Simulation summary

crystal; symmetry; theory; formation energy [eV/atom]
Cu₂₉S₄; P4mm; r²SCAN+rVV10; -0.05